First-principles data

[r²SCAN] MgCuAgAl (F-43m): minimum copper–aluminum bond distance d_min = 2.71 Å, minimum magnesium–silver bond distance d_min = 2.71 Å, minimum magnesium–copper bond distance d_min = 2.71 Å
[r²SCAN] Zr6CO (#155): minimum zirconium–carbon bond distance d_min = 2.27 Å, minimum zirconium–oxygen bond distance d_min = 2.27 Å
[r²SCAN+rVV10] OsNdCeI (#160): minimum cerium–osmium bond distance d_min = 2.67 Å, minimum neodymium–osmium bond distance d_min = 2.91 Å, minimum neodymium–iodine bond distance d_min = 3.45 Å
[r²SCAN+rVV10] CdGdKTe3 (#63): minimum cadmium–tellurium bond distance d_min = 2.79 Å, minimum gadolinium–tellurium bond distance d_min = 3.13 Å, minimum potassium–tellurium bond distance d_min = 3.54 Å
[r²SCAN+rVV10] UYLiSe4 (#74): minimum lithium–selenium bond distance d_min = 2.63 Å, minimum uranium–selenium bond distance d_min = 2.82 Å, minimum yttrium–selenium bond distance d_min = 2.85 Å
[r²SCAN] In4CoSr (#63): minimum cobalt–indium bond distance d_min = 2.60 Å, nearest-neighbour In–In distance = 2.94 Å, minimum strontium–indium bond distance d_min = 3.38 Å
[r²SCAN] AgAcOS (#129): minimum actinium–oxygen bond distance d_min = 2.46 Å, minimum silver–sulfur bond distance d_min = 2.68 Å
[r²SCAN+rVV10] C10H14Cl4 (#4): minimum carbon–hydrogen bond distance d_min = 1.08 Å, nearest-neighbour C–C distance = 1.33 Å, minimum carbon–chlorine bond distance d_min = 1.74 Å
[r²SCAN+rVV10] LaRbSeS (#160): minimum lanthanum–sulfur bond distance d_min = 2.92 Å, minimum lanthanum–selenium bond distance d_min = 3.02 Å, minimum rubidium–sulfur bond distance d_min = 3.40 Å
[r²SCAN] Ga7Ag2Sr3 (#166): minimum silver–gallium bond distance d_min = 2.71 Å, nearest-neighbour Ga–Ga distance = 2.76 Å, minimum strontium–silver bond distance d_min = 3.30 Å, minimum strontium–gallium bond distance d_min = 3.30 Å
[r²SCAN] Fe5IrPt4 (Pmmm): minimum iron–iridium bond distance d_min = 2.62 Å, minimum iron–platinum bond distance d_min = 2.65 Å
[r²SCAN] NiCu6Au12 (R-3): minimum copper–gold bond distance d_min = 2.69 Å, nearest-neighbour Au–Au distance = 2.74 Å, minimum nickel–gold bond distance d_min = 2.81 Å
[r²SCAN+rVV10] AgNTe2 (#65): nearest-neighbour N–N distance = 1.10 Å, minimum silver–tellurium bond distance d_min = 2.78 Å
[r²SCAN+rVV10] Ba2Li2SbP (#187): minimum lithium–phosphorus bond distance d_min = 2.72 Å, minimum lithium–antimony bond distance d_min = 2.72 Å, minimum barium–phosphorus bond distance d_min = 3.44 Å
[r²SCAN+rVV10] NdErSe3 (Cmcm): minimum erbium–selenium bond distance d_min = 2.74 Å, minimum neodymium–selenium bond distance d_min = 2.91 Å
[r²SCAN] Ba6Te4O12Cl4 (#12): minimum tellurium–oxygen bond distance d_min = 1.86 Å, minimum barium–oxygen bond distance d_min = 2.63 Å, minimum barium–chlorine bond distance d_min = 3.23 Å